## Lu2LaNO2 (P-3m1, trigonal)
r2SCAN results
ρ(300 K): 17 micro-ohm cm

## Sn2Al4Ca3 (P-62m, hexagonal)
r2SCAN results
ρ(300 K): 28 micro-ohm cm